DFT results

Crystal, Space group, Theory, Remark, top zone-centre optical mode [cm-1]
Yb4SiSe3, "I4/mmm, no. 139", PET-OMat-S (machine-learned potential), without LO-TO splitting, 320
Li9Mg2GeO3, "P-3m1, no. 164", MACE-MPA-0 (machine-learned potential), without LO-TO splitting, 598
cubic Laves phase CaIr2, -, r2SCAN meta-GGA, without LO-TO splitting, 238
Mn2Ni3, "R-3m, no. 166", MEAM (force field), without LO-TO splitting, 287
Mg2YSbO6, "R3, no. 146", SevenNet-0 (machine-learned potential), without LO-TO splitting, 665
CdGaBiSe, "R3m, no. 160", PET-OMat-S (machine-learned potential), without LO-TO splitting, 204
Ni2GeSe4, "Fd-3m, no. 227", DFT (PBEsol), without LO-TO splitting, 249
SrMgLiSi2, "P42/mmc, no. 131", DFT (PBEsol), without LO-TO splitting, 412